In8P7Sb in R3m, #160 was studied in r²SCAN+D3(BJ)-ATM, where its calculated energy gap between occupied and unoccupied states equals 0.000 eV.